Calculated properties

compound  space group  system  theory  mean distance to the closest neighbouring atom [angstrom]  average Se-site bond length (4 nearest neighbors) [angstrom]
Hg2MgSe4Zn  #25  on the lattice of MgHg2ZnS4  DFT (PBEsol)  2.443  2.468